Simulation summary

ZrGe2O6 in P-31m by rigid-ion Morse (force field) → mean atomic volume 10.4 Å³/atom
Mn2CoAl in F-43m, palladium-on-cobalt substitution, 1 in 8 by GGA-PBEsol (remark: doubtful) → substitution energy E_sub 0.20 eV
Mg2Sc3Hf in P4/mmm, In substituting for Mg, 1 in 8 by r²SCAN → substitution energy E_sub -1.21 eV
1T-HfTe2 in P-3m1, antimony-on-hafnium substitution, 1 in 9 by N12 (remark: doubtful) → DOS near EF (about ±0.4 eV) 0.278 states/eV per atom
B2 RhGa in Pm-3m, (110) surface, 10.6 Å film by GAM → work function Φ 4.63 eV
SnAsSe3 in R3m by r²SCAN+D3(BJ) → E_form -0.23 eV/atom
MgRh2Al in P4/mmm, Cd substituting for Mg, 1 in 8 by PET-MAD-S 1.6 (machine-learned potential) → substitution energy E_sub 0.83 eV
Ca2WO5 in C2 by mBEEF → hole eff. mass (directional harmonic avg.) 2.679 m₀
HgC4N2H4Br2 in C2/m by DSH → theoretical maximum bandgap in the neighbourhood of the Fermi energy 5.172 eV, theoretical ε(lowest unoccupied) − ε(highest occupied) 5.172 eV
AuCu2Zn in I-4m2, (100)-oriented surface, 9.4 Å film by HSE → work function Φ 4.35 eV
InAl2P2Sb in I-4m2, (100)-oriented surface, 6.2 Å film by mBEEF → ionisation energy 5.29 eV
BaMgS2, (001)-cut slab, about 9 Å thick (on the ordered crystal's own axes), with Pb for the outermost Ba by DFT-LDA → ionisation energy 5.66 eV
ordered Cs0.2K0.8H in C2/m by GAM (remark: doubtful: it includes the strain energy of another functional's geometry) → E_form -0.09 eV/atom
Mo8Cr in I4/mmm by HSE → theoretical E_gap 0.00 eV
Ga2GeTe in I-42d, (110) surface, 8.4 Å film by DFT-LDA → ionisation energy 4.83 eV
AgIn4 in I4/mmm, neutral silver vacancy defect, 25-atom cell, Ag-rich by GGA-PBEsol → defect formation energy 0.08 eV